Calculated properties

germyl chloride (GeH3Cl) (space group Cmc2_1) was studied in GLLB-SC (remark: doubtful), where its directionally averaged hole effective mass (harmonic mean) equals 1.827 m_0.
Within mBJ, ordered Be2MgSe0.5Te2.5 (space group Cm) (remark: doubtful) is found to have a directionally averaged hole effective mass (harmonic mean) of 0.485 m_0.
Within DFT-r2SCAN, KLiZn3O4 (space group Cm) (+1% biaxial strain in the (001) plane) is found to have a directionally averaged hole effective mass (harmonic mean) of 1.038 m_0, a total energy per atom referenced to zero strain of 0.939 meV atom⁻¹ and an average in-plane stress (tensile positive) of 1.350 GPa.
face-centered cubic argon was studied in DFT (LDA) (remark: doubtful), where its directionally averaged hole effective mass (harmonic mean) equals 1.829 m_0.
Within DFT-PBEsol, Li4CdP2 (space group R-3m) is found to have a directionally averaged hole effective mass (harmonic mean) of 0.625 m_0.
B-tantala (-4.5% uniaxial strain along [100]) was studied in AK13 (remark: doubtful), where its directionally averaged hole effective mass (harmonic mean) equals 9.041 m_0.
Within DFT-PBEsol, Ge3C4 (space group C2/m) is found to have a directionally averaged hole effective mass (harmonic mean) of 0.305 m_0.
KBiSTe (space group R3m) was studied in DFT-PBEsol (remark: doubtful), where its directionally averaged hole effective mass (harmonic mean) equals 0.339 m_0.
Sr2TiSnO6 (space group Fm-3m) was studied in DFT-r2SCAN (remark: doubtful), where its directionally averaged hole effective mass (harmonic mean) equals 1.124 m_0.
Within r²SCAN+rVV10, Hf2SnSSe5 (space group P3m1) (+2% biaxial strain in the (0001) plane, other dimensions held) is found to have a directionally averaged hole effective mass (harmonic mean) of 0.310 m_0.
Within DFT (LDA), MgWN2 (space group P63/mmc) (+2% biaxial strain in the (0001) plane, other dimensions held) is found to have a directionally averaged hole effective mass (harmonic mean) of 0.356 m_0.
Within DFT-PBEsol, GaBiV2O8 (space group P-1) is found to have a directionally averaged hole effective mass (harmonic mean) of 1.567 m_0.